DFT results

single tantalum adatom on tungsten (110) subjected to 3% in-plane biaxial compression
functional: r2SCAN+rVV10
distance to the nearest W atom (at the easiest hop's saddle): 2.47 Å
height above the clean surface's outermost atom (at the easiest hop's saddle): 2.00 Å
Bader charge (at the easiest hop's saddle): 0.37 e
magnitude of its Hirshfeld spin moment (at the easiest hop's saddle): 0.00 μB